At the TASK on r2SCAN geometries level, germanium-doped R3m InGaZnO$_4$ with a dopant concentration of 3.1×10²¹ cm⁻³ (25% of the indium sites) (gallium and zinc occupying different crystal layers, neutral dopant superlattice, r2SCAN cell parameters of the undoped host, SOC excluded) (remark: not checked against measurements) shows an rms electron–impurity matrix element times supercell volume at momentum transfer 1.12 Å⁻¹, 2.69 eV from the band edge of 27 eV Å³.
According to B2GP-PLYP-D3(BJ)//ωB97X-D3(BJ), the gas-phase ion-pair formation e⁻ + InH(OtBu) → InH⁻ + OtBu⁺ (rearranged) + e⁻ (remark: not checked against measurements) has a 0 K thermochemical limit for the reaction of 7.57 eV.
At the DD-PBE0 on HSE06 geometries level, Ge on In's site next to N on O's site in bixbyite In2O3 (Ia-3) (charge +3, spin 1/2, on the In site with 6 O at a mean 2.19 Å, about C1 symmetry) shows a total spin population on the Ge atoms of 0.00 electrons, a total spin population on the In atoms of 0.02 electrons, a total spin population on the N atoms of 0.70 electrons and a total spin population on the O atoms of 0.28 electrons.
According to r2SCAN + transition-state theory, an O vacancy in amorphous In-Ga-Zn oxide (In:Ga:Zn = 3:1:1) (168-atom sample no. 6) (remark: a learned potential made the glass; not checked against measurements; the highest saddle's energy is only estimated) has an activation energy of the defect diffusion coefficient, charge +2, 100–400 °C of 1.41 eV and a log D$_0$ (base 10, D$_0$ in cm²/s) from the Arrhenius relation D = D$_0$ exp(-E$_a$/kT), q = +2, 100 to 400 °C of -0.7.
At the PBEsol on r2SCAN+rVV10 geometries level, a perovskite cell of 8 SrTiO$_3$ units with 4 of its strontium atoms replaced by barium (one quasi-random cell, (001) film at 0% biaxial strain, space group Cc, pseudocubic axes a ≤ b) (remark: not checked against measurements; for one orientation of the dopants) shows a mean Ti Born charge Z* parallel to a of 6.70 e, an avg. Ti Born effective charge (BEC, bb component) of 6.70 e, a mean Born effective charge Z*$_{cc}$ of Ti of 6.68 e, a mean O Born charge Z* parallel to a of -3.12 e, an avg. O Born effective charge (BEC, bb component) of -3.12 e and a mean Born effective charge Z*$_{cc}$ of O of -3.12 e.
According to r2SCAN+rVV10//rev-vdW-DF2, the Ni(111) surface reaction AlH$_2$(N(CH$_3$)$_3$) → AlH$_2$ + N(CH$_3$)$_3$ (all species adsorbed) (remark: the same calculation in rev-vdW-DF2 missed its lab check; only an estimate, as no saddle converged; a reactant or product has no intact minimum; further bonds break past the saddle) has a forward barrier E$_a$,fwd, referenced to the adsorbed reactant of 1.08 eV.
According to ωB97M-V//ωB97X-D3(BJ), gaseous TaCl3(OEt) (name: trichloro(ethoxo)tantalum) has an E(cation, optimized) − E(cation, neutral geometry) of -0.84 eV.
At the DFT (r2SCAN) level, an O atom (bonded to 2 In and 2 Zn; 3.03 Å from the defect) at interstitial H (charge +1; as a hydroxyl; nearest metals Ga at 2.4 Å, In at 2.7 Å, Ga at 2.8 Å, In at 2.8 Å and In at 2.8 Å) in amorphous multicomponent oxide with In, Ga and Zn cations in a mole ratio of 4:2:3 (remark: not checked against measurements; a learned potential made the glass; without the cell's charged background, about 0.2 eV higher per unit of positive charge; with the core hole its sign may differ) shows an initial-state O 1s core-level shift (CLS) from the mean O binding energy in the defect-free film of 0.26 eV and an initial-state O 1s core-level binding energy shift relative to the same atom in the defect-free structure of 0.19 eV.